Calculated properties

r²SCAN predicts that a (111)-oriented surface of rhodium telluride (Rh2Te) (space group #139) has a surface formation energy of 1.03 J/m^2.
AMSET without the carriers' screening of phonons (r²SCAN's bands fitted to HSE06's, with spin-orbit coupling) predicts that gallium aluminum antimonide (GaAlSb2) (space group #122) (temperature: 300, bands: hse06, carriers: electrons, doping: 19) has a relative contribution of polar optical phonons to electron scattering in the pure crystal at 300 K of 57 %, a 1/τ_POP (electrons, pure crystal, 300 K) of 5.1 per ps, an electron conductivity σ_n at 300 K (10¹⁹ electrons/cm³, AMSET) of 730 S/cm and a Seebeck coefficient calculated with AMSET at 300 K and an electron concentration of 10¹⁹ cm⁻³ of -244 uV/K.